DFT-r2SCAN predicts that a Zn atom (bonded to 4 O; 3.52 Å from the defect) at an O vacancy (charge 0; the missing O was bonded to 2 In and 2 Ga; nearest metals Ga at 1.6 Å, In at 2.0 Å, In at 2.2 Å, Ga at 2.2 Å and Zn at 3.5 Å) in amorphous 2:3:1 indium-gallium-zinc oxide (remark: such values missed their lab check; a learned potential made the glass) has a QCC C_Q for Zn-67 of 28.6 MHz and a ηQ of 0.73.